[r2SCAN] ordered Hg0.4Zn0.6Se0.4S0.2Te0.4 [Cm, No. 8]: E_mix (ref. Hg2Zn3Se3Te2 and Hg2Zn3S3Te2, both Cm) = 0.165 meV/atom